Simulation summary

PBE run on ordered W0.5Mo0.5O3, two-dimensional structure, uniaxially strained in-plane by +1%, normal to a shortest lattice vector finished: effective mass of electrons = 0.61 mₑ
PBEsol run on ordered Sn0.25Si0.75O2 in Cmmm, sheared by +3.38% between the [010] and [001] axes finished: effective mass of electrons = 0.35 mₑ